First-principles data

monoclinic CdBiO2Cl (#11) (under uniaxial strain of -0.5% in the [001] direction) was studied in PBE+D3 (remark: doubtful), where its harmonic mean of the directional hole effective masses equals 1.441 m0.

Within GGA-PBEsol, Cs2AgYCl6 (Fm-3m) is found to have a harmonic mean of the directional hole effective masses of 0.836 m0.

Within GGA-PBEsol, rhombohedral ScGa2AlO6 (scandium gallium aluminum oxide) (#146) ((0001) plane strained biaxially by -2.25%) (remark: doubtful) is found to have a harmonic mean of the directional hole effective masses of 2.017 m0.

Within GGA-PBEsol, tetragonal SnSiO4 (#82) (in the unit cell of GeSiO4) (remark: doubtful) is found to have a harmonic mean of the directional hole effective masses of 3.163 m0.